Crystal; System; Theory; Remark; Result
free-standing α-Al2O3(11-20) thin film (corundum, R-3c, 6 cation layers); Miller indices based on a 4.8 × 4.8 × 13.0 Å unit cell, replacement of 3 O with 2 N, 1 such per 36 Å² cell on each surface; r2SCAN+rVV10; not checked against measurements; "mean bond length in cation layer 1 (counted from the surface, mean of both faces) 1.887 Å; mean bond length in cation layer 2 (counted from the surface, mean of both faces) 1.901 Å; mean bond length in cation layer 3 (counted from the surface, mean of both faces) 1.899 Å"
6-cation-layer free-standing (001) slab of α-PbO2-structured TiO2 (Pbcn); hkl for a 4.5 × 5.5 × 4.9 Å cell, 2×1 in-plane cell, +2 HF per face per 50 Å²; r2SCAN+rVV10; not checked against measurements; "mean bond length in cation layer 1 (counted from the surface, mean of both faces) 1.893 Å; mean bond length in cation layer 2 (counted from the surface, mean of both faces) 1.936 Å; mean bond length in cation layer 3 (counted from the surface, mean of both faces) 1.940 Å"
freestanding (0001)-oriented film of wurtzite GaN (P63mc, 10 cation layers thick); 2×2, +1 N³⁻ on the positive face and −1 N³⁻ on the negative face, per 35 Å² cell; r2SCAN+rVV10; not checked against measurements; "mean bond length in cation layer 1 (counted from the polarization's positive face) 1.966 Å; mean bond length in cation layer 2 (counted from the polarization's positive face) 1.953 Å; mean bond length in cation layer 3 (counted from the polarization's positive face) 1.948 Å; mean bond length in cation layer 4 (counted from the polarization's positive face) 1.947 Å; mean bond length in cation layer 5 (counted from the polarization's positive face) 1.947 Å; mean bond length in cation layer 6 (counted from the polarization's positive face) 1.947 Å"